[rev-vdW-DF2] surface-bound TiCl on aluminum-terminated Al3Ti(110): nearest-neighbour Ti_ads–Al_surf distance = 2.64 Å, Ti–Cl bond length in the adsorbate = 2.22 Å
[rev-vdW-DF2] Ti(CH3)I3* on γ-TiAl(110) with Al termination: nearest-neighbour Ti_ads–Al_surf distance = 2.75 Å, minimum Ti-Ti bond length between adsorbate and surface = 2.77 Å, nearest-neighbour C_ads–Al_surf distance = 2.14 Å, nearest-neighbour I_ads–Al_surf distance = 2.72 Å, Ti–C bond length in the adsorbate = 2.36 Å, longest C-H bond length in the adsorbate = 1.11 Å